Calculated properties

With r²SCAN, we obtain for Ta3Pt5 (No. 123) an imaginary part of the dielectric constant due to interband transitions at 3 eV of 23 and an imaginary part of the dielectric constant due to interband transitions at 5 eV of 14.

With r²SCAN, we obtain for SrAg9Zn3 (No. 12) an imaginary part of the dielectric constant due to interband transitions at 3 eV of 3.1 and an imaginary part of the dielectric constant due to interband transitions at 5 eV of 4.2.

With r²SCAN, we obtain for LaMg8 (No. 139) an imaginary part of the dielectric constant due to interband transitions at 0.5 eV of 66, an imaginary part of the dielectric constant due to interband transitions at 0.75 eV of 103, an imaginary part of the dielectric constant due to interband transitions at 1 eV of 66, an imaginary part of the dielectric constant due to interband transitions at 1.25 eV of 47, an imaginary part of the dielectric constant due to interband transitions at 1.5 eV of 38 and an imaginary part of the dielectric constant due to interband transitions at 2 eV of 21.

Calculations on LaRh2P (No. 63) with r²SCAN yield an imaginary part of the dielectric constant due to interband transitions at 3 eV of 15 and an imaginary part of the dielectric constant due to interband transitions at 5 eV of 7.9.